Computed values

crystal, symmetry, functional, "energy of mixing ΔE_mix (reference states: CdSnAs2 and ZnSnAs2, both in space group I-42d) [meV per atom]"
ZnCdSn2As4, I-4, rev-vdW-DF2, 5.551